First-principles data

crystal  symmetry  functional  remark  result
Co6Zn3SnPb2  Immm, no. 71  vdW-DF  doubtful: it includes the strain energy of another functional's geometry  energy of mixing from Co2ZnSn and Co2ZnPb in the Fm-3m structure 1.406 meV/atom
Co6Zn3Sn2Pb  Immm  GGA-PBEsol  -  energy of mixing from Co2ZnSn and Co2ZnPb in the Fm-3m structure 1.835 meV/atom; Poisson's ratio (Hill average) 0.399; longitudinal speed of sound in a polycrystal 4.551 km/s; transverse speed of sound in a polycrystal 1.870 km/s; elastic Debye temperature 266.8 K